DFT results

Sn3Si3CGe5 (space group Cm), neutral Sn-on-Si antisite (site 1 of 3), 36-atom cell / r2SCAN / electronic DOS in a window of about ±0.4 eV centered on the Fermi energy: 0.039 states/eV per atom
NbIrCo (space group No. 63) / PBEsol / electronic DOS in a window of about ±0.4 eV centered on the Fermi energy: 0.706 states/eV per atom
UFe8Al4 (space group No. 12), neutral aluminum on the iron site (Al_Fe) (site 2 of 2), 26-atom host supercell / LDA (remark: doubtful) / electronic DOS in a window of about ±0.4 eV centered on the Fermi energy: 1.087 states/eV per atom / spin polarization near the Fermi level: -18.27 % / M_tot per cell: 18.84 μ_B / maximum local spin moment: 1.951 μ_B
CuCoNiS4 (space group Imma), neutral Co-on-Ni antisite, 28-atom cell / r2SCAN / electronic DOS in a window of about ±0.4 eV centered on the Fermi energy: 0.361 states/eV per atom
BaCuSn (space group No. 194), substitutional gold on the copper site (Au_Cu), 1 out of 8 / r2SCAN / electronic DOS in a window of about ±0.4 eV centered on the Fermi energy: 0.676 states/eV per atom
Si8CGe7 (space group No. 6), substitutional gallium on the silicon site (Ga_Si) (site 4 of 8), Ga doping level: 12.5% / HSEsol / electronic DOS in a window of about ±0.4 eV centered on the Fermi energy: 0.108 states/eV per atom
CoPt2Ni4 (space group No. 2) / PBEsol / electronic DOS in a window of about ±0.4 eV centered on the Fermi energy: 1.374 states/eV per atom / spin polarization near the Fermi level: -58.79 % / maximum local spin moment: 1.850 μ_B
Ba2In7Al (space group No. 115) / HSEsol / electronic DOS in a window of about ±0.4 eV centered on the Fermi energy: 0.247 states/eV per atom
Sr2MgIr4Sb3 (space group No. 21), substitutional palladium on the iridium site (Pd_Ir) (site 1 of 3), 1 out of 12 / PBEsol / electronic DOS in a window of about ±0.4 eV centered on the Fermi energy: 0.542 states/eV per atom
VMo2NbSe8 (space group P-6m2), neutral H interstitial, 36-atom cell / r2SCAN+rVV10 / electronic DOS in a window of about ±0.4 eV centered on the Fermi energy: 0.274 states/eV per atom / spin polarization near the Fermi level: 0.02 % / M_tot per cell: 1.963 μ_B / maximum local spin moment: 0.632 μ_B
AuCu3 (space group No. 194) / r2SCAN+rVV10 / electronic DOS in a window of about ±0.4 eV centered on the Fermi energy: 0.314 states/eV per atom
MgAuBiTe3 (space group No. 11), substitutional sodium on the magnesium site (Na_Mg), 1 out of 4 / HSE06 / electronic DOS in a window of about ±0.4 eV centered on the Fermi energy: 0.055 states/eV per atom
CsCl-type RhIn (space group Pm-3m) / HSEsol / electronic DOS in a window of about ±0.4 eV centered on the Fermi energy: 0.405 states/eV per atom
As2Sb2Te3 (space group No. 12) / r2SCAN+rVV10 / electronic DOS in a window of about ±0.4 eV centered on the Fermi energy: 0.179 states/eV per atom
Mg4In3Ga2 (space group No. 12), neutral indium on the magnesium site (In_Mg) (next to 1 Ga, 7 In and 4 Mg), 36-atom host supercell / PBEsol / electronic DOS in a window of about ±0.4 eV centered on the Fermi energy: 0.379 states/eV per atom
VMo4GeSi2 (space group No. 15), substitutional aluminum on the germanium site (Al_Ge), 1 out of 4 / LDA / electronic DOS in a window of about ±0.4 eV centered on the Fermi energy: 0.605 states/eV per atom